Simulation summary

AgGa2S3I (Cm, #8)
functional: r²SCAN+rVV10
calculated minimum direct band gap: 1.58 eV

Li2ZrV2O5 (C2/m)
functional: r²SCAN
magnetic moment: 0.00 μB/atom

InTaO3 (R-3)
functional: r²SCAN+U
ΔE_f: -2.52 eV atom⁻¹

PrZn2 (Imma, #74)
functional: GGA-PBE
remark: 4f moments left out
magnetic moment: 0.00 μB/atom